| Crystal | Symmetry | Functional | Strongest infrared line [cm-1] | Strongest infrared line's intensity [km/mol] | Total infrared intensity [km/mol] | Highest polar longitudinal frequency [cm-1] |
|---|---|---|---|---|---|---|
| B1 Ga1 Mg2 O5 | Pbam | DFT (r2SCAN) | 1244 | 1268 | 6355 | 1403 |
| Cu2 Ge1 S2 Se2 Zn1 | Pmn2<sub>1</sub> | DFT (r2SCAN) | 263 | 198 | 1346 | 374 |
| K3 Ni1 O2 | P4<sub>2</sub>/mnm | r2SCAN and HSE06 | 683 | 999 | 1711 | 732 |
| Ba2Mg3F10 | C2/m | DFT (r2SCAN) | 450 | 378 | 3786 | 570 |
| chalcopyrite CaGeN<sub>2</sub> | - | DFT (r2SCAN) | 559 | 1957 | 4073 | 822 |
| Ga1 Ge1 Sb1 Se1 | P3m1 | r2SCAN+rVV10 and r2SCAN | 189 | 363 | 401 | 297 |
| Mo2 O7 Sm2 | I4<sub>1</sub>/a | r2SCAN+U and HSE06 | 385 | 3974 | 13208 | 666 |
| Cu1 Ga1 Mg2 Se4 | I-42m | DFT (r2SCAN) | 282 | 655 | 1772 | 342 |
| Cu1 O7 P2 Zn1 | C2 | r2SCAN and HSE06 | 1032 | 2190 | 8857 | 1236 |
| La3NiGaS7 | P63 | r2SCAN and HSE06 | 256 | 1090 | 5528 | 391 |
| O8 P2 Rb1 W1 | P2<sub>1</sub>/c | r2SCAN+U and HSE06 | 1020 | 2318 | 10251 | 1300 |
| Al4 Ge1 S7 | Pmn2<sub>1</sub> | DFT (r2SCAN) | 410 | 1156 | 5880 | 553 |
| Ga2 O4 Sn1 | Ama2 | DFT (r2SCAN) | 484 | 930 | 4653 | 825 |
| Ba1 N2 O2 Si2 | Cmc2<sub>1</sub> | DFT (r2SCAN) | 843 | 1498 | 6589 | 1087 |
| Mn1 O8 P2 | C2/c | r2SCAN+U and HSE06 | 1029 | 2979 | 12637 | 1257 |
| Cr3 Ga1 Mn2 S8 | R-3m | r2SCAN and PBEsol+U | 313 | 1173 | 4169 | 381 |
| Al1 Cr2 O6 V1 | R3 | r2SCAN+U and HSE06 | 530 | 2955 | 9095 | 779 |
| Ag1 Bi2 S5 Y1 | Cmc2<sub>1</sub> | r2SCAN+rVV10 and r2SCAN | 174 | 1801 | 4572 | 334 |
| MnBr2·2H2O | C2/m | r2SCAN+U+rVV10 and HSE06 | 3597 | 3309 | 6947 | 3653 |
| Ag1 F7 In2 | R-3m | DFT (r2SCAN) | 151 | 566 | 2310 | 619 |
| eldfellite-type NaV(SO<sub>4</sub>)<sub>2</sub> | - | r2SCAN+U and HSE06 | 961 | 3015 | 9652 | 1322 |
| Cs1 H3 O6 P2 | P-1 | DFT (r2SCAN) | 1785 | 5400 | 22382 | 2920 |
| Ba2 Co1 O4 | Pnma | r2SCAN+U and PBEsol+U | 649 | 783 | 3920 | 726 |
| ABW-type CsAlSiO<sub>4</sub> | - | DFT (r2SCAN) | 961 | 982 | 4442 | 1162 |